DFT results

Compound & Symmetry & Case & Theory & Result & experimental value \\
\hline
CF$_5$NS$_2$ & No. 2 & 6 GPa & HSE06+BSE & E$_b$^exc of the direct-exciton ground state 2.744 eV & - \\
Cl & Cmce & at 1.5 GPa & G0W0+BSE & E$_b$^exc of the direct-exciton ground state 2.522 eV; E$_X$ (lowest bright state) 5.592 eV; n(589 nm) with excitonic effects 1.793 & - \\
N (nitrogen) & No. 15 & 6 GPa & HSE06+BSE & E$_b$^exc of the direct-exciton ground state 4.476 eV; E$_X$ (lowest bright state) 7.376 eV; n(589 nm) with excitonic effects 1.559 & N2 (solid) at ambient pressure: refractive index 1.22 (at 488 nm, 60 K) \\
CH4N2Se & P-421m & - & HSE06+BSE & E$_b$^exc of the direct-exciton ground state 2.161 eV; E$_X$ (lowest bright state) 3.491 eV & - \\
AlGa3Si4O14 & P1 & - & HSE06+BSE & E$_b$^exc of the direct-exciton ground state 0.801 eV; n(589 nm) with excitonic effects 1.718 & - \\
Si2H2Cl4 & P21/c & at 1 GPa & HSE06+BSE & E$_b$^exc of the direct-exciton ground state 1.660 eV; n(589 nm) with excitonic effects 1.838 & - \\
SiO$_2$ (silica) & No. 182 & uniaxial strain ∥ [11-20]: -0.8% & HSE06+BSE & E$_b$^exc of the direct-exciton ground state 1.389 eV; reflectance (589 nm) 4.362 %; index of refraction at 589 nm 1.528 & unstrained SiO2 (quartz): refractive index 1.544 (white light); unstrained SiO2 (α-quartz, P3121): exciton binding energy 0.6 eV (single crystal, approximate, absorption edge minus first exciton peak) \\
CsK₂Ag₃C₆ & No. 12 & on the lattice of RbK2Ag3C6 & G0W0+BSE & E$_b$^exc of the direct-exciton ground state 0.937 eV; n(589 nm) with excitonic effects 1.902 & - \\